Q: What does r2SCAN + T-matrix and Boltzmann transport give for a La substitutional on Ga in wurtzite GaN in P6_3mc, No. 186 (uncharged defects, mean over crystal directions) (remark: this method missed its lab check)?
A: The κ_L at 300 K with 1 × 10¹⁷ defects/cm³ is 239 W/m·K, the lattice thermal conductivity at 300 K for a defect concentration of 1 × 10¹⁸ cm⁻³ is 228 W/m·K, the κ_lat(300 K) at a defect concentration of 1×10¹⁹ cm⁻³ is 182 W/m·K, the lattice thermal conductivity at 300 K for a defect concentration of 1 × 10²⁰ cm⁻³ is 91.1 W/m·K and the lattice thermal conductivity κ_L (300 K, 1e21 defects/cm³) is 27.9 W/m·K.

Task: estimate the HSE06 result for the Cl-for-O substitution in amorphous Ga-Zn oxide with 1 Ga to every 1 Zn (on a host O site, original nearest neighbours Ga (1.84 Å), Ga (1.86 Å) and Zn (1.94 Å)) (remark: a learned potential made the glass; not checked against measurements; one site in one model).
Answer: O-vacancy filling reaction energy vs. ½Cl2 (q_empty = 0, q_filled = +1, E_F at CBM, favorable below zero) -0.85 eV and O-vacancy filling reaction energy vs. ½Cl2 (q_empty = +2, q_filled = +1, E_F at CBM, favorable below zero) -2.01 eV

Q: What does r2SCAN+rVV10 with PBEsol's Born charges and ε∞ give for Be-alloyed rock-salt MgO containing 3 Be in place of Mg per 16 formula units (single SQS realization, relaxed to zero stress then held at constant strain, P1 symmetry, a ≤ b ≤ c in the pseudocubic frame, monodomain state at 0 K) (remark: this method missed its lab check; r2SCAN+rVV10 misses the rise in permittivity seen in real (Be,Mg)O films)?
A: The directionally averaged static relative permittivity ε_r is 9.59, the static ε_r (E ∥ a) is 9.49, the zero-frequency dielectric constant for E ∥ b is 10.2 and the ε_c(0) is 9.13.

Task: estimate the LDA on r2SCAN+rVV10 geometries result for a shorted capacitor of polar (Pca21) Hf0.5Zr0.5O2 (001) between Mo(110) electrodes (8 cation planes thick, ordered alloy, bcc Mo strained to fit the film, abrupt single-domain model, polarization counted from cubic fluorite, with Ta in place of all the outermost cations and 1/2 O added for each outermost cation at its top interface, at the top electrode) (remark: the same calculation in r2SCAN+rVV10 missed its lab check; includes any change in the interface's bonding).
Answer: change in electron barrier height on polarisation reversal (pointing away from the electrode minus towards it) 0.71 eV